r2SCAN+rVV10 predicts that an S atom (bonded to H and C, and to 2 Pd of the surface) of intact adsorbed EtSH on bare Pd(111) slab (adsorption density 0.95 nm⁻²) has a bonded S–H distance of 1.36 Å, a bonded S–C distance of 1.84 Å, a shortest adsorbate–surface S–Pd distance of 2.27 Å, a d_max(S–Pd) to the surface of 2.31 Å and a vertical position with respect to the top non-H surface atom prior to adsorption of 1.8 Å.